Calculated properties

Crystal; Symmetry; Case; Functional; Remark; Result
monoclinic HfO2; P21/c; Sr on Hf's site next to interstitial Li, charge -1, atom: Li with 5 O at 1.84 to 2.12 Å and 2 Hf at 2.43 to 2.56 Å, part of the defect; PBEsol ΔSCF on r²SCAN geometries; such values missed their lab check, which had only other elements; ΔE_B(Li 1s) relative to Li_Hf (q = -3) 0.41 eV
zinc monoxide; -; Li–Li complex (Li_Zn–Liᵢ), charge 0, atom: Li with 3 O at 1.81 to 1.96 Å, 1 Li at 2.07 Å and 4 Zn at 2.58 to 2.67 Å, part of the defect; PBEsol ΔSCF on r²SCAN geometries; such values missed their lab check, which had only other elements; ΔE_B(Li 1s) relative to Li_Zn (q = -1) 1.50 eV
beta-gallium sesquioxide; -; Al–Li complex (Al_Ga–Liᵢ), charge +1, on the Ga site with 6 O at 1.94 to 2.07 Å, atom: Li with 4 O at 1.76 to 2.26 Å and 4 Ga at 2.31 to 2.60 Å, part of the defect; r²SCAN ΔSCF; such values missed their lab check, which had only other elements; "ΔE_B(Li 1s) relative to Li_Ga (q = -2) 2.23 eV; initial-state contribution to the Li 1s core-level shift relative to substitutional Li on the Ga site in charge state -2 2.69 eV; final-state component of the Li 1s CLS (vs. Li_Ga with q = -2) -0.46 eV"